{"formula": "wurtzite-type AlN with indium substituted on 41.7% of the cation sites", "case": "no applied stress, one SQS realization with cell contents Al₂₈In₂₀N₄₈, uniformly poled (one domain)", "xc": "LDA", "remark": "not checked against measurements", "e33 [C/m2]": 1.32, "e31 [C/m2]": -0.63, "e15 [C/m2]": -0.43, "thin-film piezoelectric stress constant e31,f (clamped) [C/m2]": -1.07}
{"formula": "an isolated pair of neutral B and Cu atoms", "case": "lowest electronic state found, relative to the separate atoms", "xc": "scalar-relativistic ωB97M-V", "remark": "not checked against measurements", "E_int at R = 1.4 Å [eV]": 0.742, "E_int at R = 1.5 Å [eV]": -0.671, "E_int at R = 1.6 Å [eV]": -1.539}
{"formula": "amorphous Si3N4 with 4.3 NH2 and 4.3 NH per nm²", "case": "reaction [C5H7O2]* + Mo(C6H6)2 → [C5H7O2]Mo(C6H6)* + C6H6 at a full inhibitor layer of acetylacetone (enol) (bound by Hacac + NH2* → C5H7O2* + NH3; 3.4 per nm²), 1.16 nm² cell, gas at 10 Pa", "xc": "transition-state theory on HSE06-D3(BJ)//r2SCAN+rVV10", "remark": "not checked against measurements; a structure isn't fully relaxed; from a constrained structure, not a true saddle; its edge-sharing tetrahedra may be unusually reactive; one patch of a glass that a learned potential made; the slab has a lower form; the top may be a constrained point on the way into the layer; with estimated vibrations", "log10 of net reaction events per site per second at 150 °C, disregarding competing reactions": -17.2, "log10 of net reaction events per site per second at 250 °C, disregarding competing reactions": -14.0, "log10 of net reaction events per site per second at 350 °C, disregarding competing reactions": -11.8}
{"formula": "pristine (101) face of TiO₂ in the anatase structure", "case": "ordered monolayer of the sulfonic acid C8H18O3S (R-SO3H → RSO3* + H*, R = octyl, H* on a surface anion), areal density 5.17 nm⁻², 2-molecule supercell", "xc": "rev-vdW-DF2", "remark": "this kind of calculation missed its lab check; such changes were mostly too negative", "work function shift ΔΦ on coating (vacuum-level step, excluding band bending) [eV]": -0.91}